According to optB86b-vdW, Na4Ca4As3P (space group P-43m) has an energy of mixing from NaCaP and NaCaAs in the F-43m structure of 1.545 meV/atom.